Simulation summary

WSTe (R3m) / PBE+D3(BJ) / volume: 20.4 Å³ per atom
Hg2TeS (Fmmm), at 4 gigapascals / PW91 / DOS near E_F (about ±0.2 eV): 0.433 states/eV per atom
TiSn3S8, sheet / rSCAN / electron band mass: 0.46 m0
Cd5PbSe6 (P3m1) / revPBE / electron band mass: 0.18 m0
RuPd (R-3m) / DFT (PBE) / formation energy from the elements: 0.22 eV atom⁻¹
τ-AlMn / r²SCAN+rVV10 / volume: 13.2 Å³ per atom
GeBiSbSe4 (I-4m2), at 2 gigapascals / optB88-vdW / calculated electronic band gap: 0.00 eV
AlInO3 (Pm-3m) / r2SCAN meta-GGA / Poisson's ratio (Voigt–Reuss–Hill average): 0.286 / longitudinal acoustic velocity (polycrystalline average): 7.315 km s⁻¹ / transverse wave speed c_T in a polycrystalline solid: 4.002 km s⁻¹ / Debye characteristic temperature from elastic data: 619.8 K
CsH2SbO4 (P21) / DFT (PBE) / volume: 18.6 Å³ per atom
NiCo2Fe3 (Cmmm), uniaxial strain ∥ [100]: +3%, transverse dimensions constant / DFT (PBEsol) / ⟨d_NN⟩: 2.426 angstrom / minimum distance from Fe to its nearest neighbors: 2.412 angstrom / d_max from Fe to its first coordination shell: 3.035 angstrom
PdNi (C2/m) / DFT (PBE) / DOS near E_F (about ±0.2 eV): 1.531 states/eV per atom / mean Fermi speed: 2.335 10⁵ m/s / spin polarization near the Fermi level: -78.97 % / largest local spin magnetic moment μ_spin: 0.849 μB
MgZrO3 (P4mm) / MACE-MPA-0+D3(BJ) (machine-learned potential) / volume: 14.6 Å³ per atom
Cr3Y4O12 (R-3) / r2SCAN meta-GGA / largest local spin magnetic moment μ_spin: 2.130 μB
NbTaN2 (Cm) / r²SCAN+rVV10 / volume: 10.9 Å³ per atom
TiZrPb2O6 (P4/mmm), initial space group P4/mmm / r2SCAN meta-GGA / reciprocal of the direction-averaged inverse hole effective mass: 0.470 m0
Al5InAs6 (P3m1) / GW (G0W0 from PBE) / calculated electronic band gap: 1.49 eV